| compound | symmetry | method | result | experiment |
|---|---|---|---|---|
| Ca6IrSb2 | P-62m | r²SCAN+rVV10 | Ir spin moment magnitude (with SOC) 0.25 μ_B | - |
| orthorhombic NO$_{2}$PF$_{6}$ | Cmmm | r²SCAN+rVV10 | electron band mass 7.00 m₀ | - |
| orthorhombic Bi$_{3}$In$_{3}$Sr$_{2}$ | Pmmm | r²SCAN+rVV10 | Sr 4d partial density of states at the Fermi level per eV per Sr atom 0.25; In 5s partial density of states at the Fermi level per eV per In atom 0.089; In 5p partial density of states at the Fermi level per eV per In atom 0.27; Bi 6s partial density of states at the Fermi level per eV per Bi atom 0.026; Bi 6p partial density of states at the Fermi level per eV per Bi atom 0.41 | - |
| orthorhombic SnTi$_{2}$Sc | Cmcm | r2SCAN | shortest Ti–Ti bond length 2.81 Å; NN Sc–Sn separation 2.94 Å | - |
| orthorhombic TiNa$_{2}$RbF$_{6}$ | Pnnm | r²SCAN+U | energy above the convex hull 56 meV per atom; crystal density 3.20 g/cm^3 | - |
| Sm3CuSiS7 | P6_3 | r²SCAN shifted to the HSE06 gap | n(0) 2.56; optical permittivity ε$_{opt}$ 6.55; refractive index at 589 nm 2.71; Δn (long-wavelength limit) 0.082; 589 nm birefringence 0.111; Abbe number (ν$_{d}$) 13 | - |
| triclinic VO$_{2}$ | P1 | r²SCAN+U | energy above the convex hull 33 meV per atom; crystal density 4.52 g/cm^3 | VO2 (P21/c): density = 4.68 g/cm³ |
| monoclinic Zn$_{2}$Cu$_{2}$Pd$_{5}$ | Cm | r2SCAN | computed electronic band gap 0.0 eV | - |
| monoclinic RuLa$_{4}$Sb | P2$_{1}$/m | r2SCAN | total magnetic moment per atom 0.1 Bohr magnetons per atom | - |
| monoclinic Bi$_{2}$SmTl$_{3}$S$_{6}$ | C2/m | r²SCAN+rVV10 | heat of formation -0.9 eV atom⁻¹ | - |
| tetragonal In$_{2}$PdRhBa | P4/nmm | r2SCAN | interband ε$_{2}$ at 0.5 eV 52; interband ε$_{2}$ at 0.75 eV 38; interband ε$_{2}$ at 1 eV 35; interband ε$_{2}$ at 1.25 eV 27; interband ε$_{2}$ at 1.5 eV 20; interband ε$_{2}$ at 2 eV 15 | - |
| tetragonal V$_{2}$ZnO$_{4}$ | I4$_{1}$/a | r²SCAN+U | n-type DOS effective mass 12 m₀; N$_{c}$ at 300 K 1.1e+21 cm⁻³; gap to the next-higher conduction band in the same spin channel 0.00 eV; valence-band hole effective mass 5.3 m₀; hole DOS effective mass 8.7 m₀; valence band effective density of states N$_{v}$ at 300 K 6.4e+20 cm⁻³ | - |
| tetragonal PdSrLi | P4/nmm | r2SCAN | unscreened intraband plasma energy 3.86 eV; lowest-energy plasmon 7.07 eV; plasmonic quality factor −ε$_{1}$/ε$_{2}$ at 633 nm 0.29; fraction of incident sunlight absorbed by an opaque specimen 46 %; daylight transmittance of a 10 nm film 40 %; hyperbolic bandwidth 0.00 eV | - |
| orthorhombic GaCd$_{2}$AgS$_{4}$ | Pmn2$_{1}$ | r2SCAN | electron effective mass along [001] 0.17 m₀; conduction-band effective mass along b 0.18 m₀; electron effective mass along a 0.19 m₀ | - |
| orthorhombic Rh$_{5}$NiSc$_{6}$ | Immm | r2SCAN | unscreened intraband plasma energy 4.43 eV; lowest principal unscreened plasma frequency 3.73 eV; lowest-energy plasmon 11.14 eV; plasmonic quality factor −ε$_{1}$/ε$_{2}$ at 633 nm 0.57; fraction of incident sunlight absorbed by an opaque specimen 41 %; daylight transmittance of a 10 nm film 48 % | - |
| Zr2MnCoIr2Al2 | P-4m2 | r²SCAN with spin–orbit coupling | magneto-crystalline anisotropy energy density K$_{MCA}$ -4.18 MJ/m³; magnetic anisotropy ΔE -1.6 meV per magnetic atom; magnetization due to electron spin 0.19 T | - |
| orthorhombic B$_{3}$N$_{3}$H$_{3}$Br$_{3}$ | Pnma | HSE06 | computed minimum direct band gap 6.21 eV; computed fundamental gap including spin–orbit effects 6.14 eV | - |
| LaAgSi2 | Cmcm | r2SCAN | L* value 75; color coordinate a* 3; b* value -4; C*$_{ab}$ 4 | - |
| tetragonal MnHf$_{5}$Sb$_{2}$ | I4/mcm | r2SCAN | Hf 5d partial density of states at the Fermi level per eV per Hf atom 0.89; Mn 3d partial density of states at the Fermi level per eV per Mn atom 0.70; Sb 5s partial density of states at the Fermi level per eV per Sb atom 0.016; Sb 5p partial density of states at the Fermi level per eV per Sb atom 0.097 | - |
| K2SiN2 | Ibam | r2SCAN | electron effective mass along a 0.37 m₀; electron effective mass along [001] 0.42 m₀; conduction-band effective mass along b 0.47 m₀ | - |
| Cu2InSnSe4 | I-42m | r²SCAN+rVV10 | computed electronic band gap 0.0 eV | - |
| monoclinic ReNiBaO$_{6}$ | C2 | r²SCAN+U | heat of formation -2.0 eV atom⁻¹ | - |
| BaPb5Br12 | C2/m | r²SCAN+rVV10 | NN Pb–Br separation 3.03 Å; NN Ba–Br separation 3.20 Å | - |
| hexagonal Sn$_{3}$Pd$_{2}$Y$_{3}$ | P$\bar{6}$2m | r2SCAN | NN Pd–Sn separation 2.89 Å; NN Y–Pd separation 2.99 Å | - |